We ran r2SCAN on HSE06 geometries on the complex formed by cadmium on the gallium site and tin on the gallium site in hexagonal gallium mononitride (charge +1, spin 1/2, about Cs symmetry, nucleus: Ga with 4 N at 1.94 to 1.95 Å, 4.35 Å from the atom with the most spin, mean of 2 alike) and found that its e²qQ/h for ⁶⁹Ga is 2.77 MHz and its Voronoi spin population of the atom is 0.000 electrons.